1. TiNb3Ir4Co4 in Imm2: HSE06 hybrid DFT (remark: doubtful: it includes the strain energy of another functional's geometry) formation energy per atom -0.33 eV per atom
2. tetragonal TaPd intermetallic in P4/mmm, No. 123: WC formation energy per atom -0.32 eV per atom
3. triclinic SrBi<sub>2</sub>HfSO<sub>5</sub> in P1, No. 1: r2SCAN meta-GGA formation energy per atom -2.25 eV per atom
4. TaSn2 in I4/mcm: r2SCAN meta-GGA formation energy per atom 0.04 eV per atom
5. PdSbF6 in Fm-3m: r2SCAN meta-GGA formation energy per atom -1.97 eV per atom
6. monoclinic barium strontium aluminum arsenide (Ba<sub>2</sub>SrAl<sub>2</sub>As<sub>4</sub>) in C2/m, No. 12: DFT (PBEsol) formation energy per atom -0.96 eV per atom
7. orthorhombic LaLuRh5B4 in #42: HSE06 hybrid DFT (remark: doubtful: it includes the strain energy of another functional's geometry) formation energy per atom -0.87 eV per atom
8. tetragonal V<sub>6</sub>Cr<sub>3</sub>MoAl<sub>2</sub> intermetallic in I4mm, No. 107: SevenNet-l3i5 (machine-learned potential) formation energy per atom -0.12 eV per atom
9. orthorhombic Ag<sub>2</sub>AsS<sub>3</sub> in Imm2, No. 44: PET-OMAD-S (machine-learned potential) formation energy per atom -0.09 eV per atom
10. tetragonal Ta<sub>3</sub>Ag<sub>2</sub> intermetallic in I4/mmm, No. 139: DFT (PBEsol) formation energy per atom 0.11 eV per atom
11. orthorhombic La<sub>2</sub>Cu<sub>3</sub>Ga intermetallic in Fmmm, No. 69: DFT (PBEsol) formation energy per atom -0.27 eV per atom
12. InAl4P5 in Cm: PET-OMAD-S+D3(BJ) (machine-learned potential) formation energy per atom -0.44 eV per atom
13. cubic Zn<sub>4</sub>Se<sub>5</sub>O<sub>3</sub> in P-43m, No. 215: r2SCAN meta-GGA formation energy per atom 0.11 eV per atom
14. W2Co in I4/mcm: SevenNet-l3i5 (machine-learned potential) formation energy per atom -0.11 eV per atom
15. hexagonal Mg<sub>3</sub>YZn<sub>3</sub> intermetallic in P6<sub>3</sub>/m, No. 176: HSE06 hybrid DFT (remark: doubtful: it includes the strain energy of another functional's geometry) formation energy per atom -0.17 eV per atom
16. hexagonal Y<sub>4</sub>ZnC<sub>2</sub>Bi in P-6m2, No. 187: MACE-MPA-0 (machine-learned potential) formation energy per atom -0.46 eV per atom